First-principles data

BiCu3Mn3Sb2 [P3m1]; SevenNet-0 (machine-learned potential); volume: 20 Å³ per atom